Y2ZnIn, (110) surface slab, thickness ≈ 8 Å by DFT-HSE06 (remark: doubtful) -> density of electronic states g(E) within roughly 0.2 eV on either side of the Fermi level 0.573 states/eV per atom